{"formula": "Hg₃Li(0001) surface", "sg": "#194", "case": "d_slab = 4.8 Å", "xc": "GGA-PBE", "⟨dNN⟩ [Å]": 3.010, "film thickness measured between the outermost atomic centers [Å]": 2.899, "minimum distance between any two atoms [Å]": 3.010}
{"formula": "TlGaSeTe", "sg": "P-3m1", "case": "sheet, 2 layers", "xc": "PBE+D3(BJ)", "⟨dNN⟩ [Å]": 2.664, "out-of-plane distance between the outermost atoms [Å]": 13.62, "average spacing between neighboring layers [Å]": 8.596}
{"formula": "OsSb₂(1 0 0) surface", "sg": "#58", "case": "d_slab = 8.9 Å", "xc": "r²SCAN", "⟨dNN⟩ [Å]": 2.583, "film thickness measured between the outermost atomic centers [Å]": 8.255, "minimum distance between any two atoms [Å]": 2.553}
{"formula": "Ni₃Sn₄(1 1 0) surface", "sg": "#12", "case": "d_slab = 7.6 Å", "xc": "r²SCAN", "⟨dNN⟩ [Å]": 2.528, "film thickness measured between the outermost atomic centers [Å]": 6.948, "minimum distance between any two atoms [Å]": 2.496}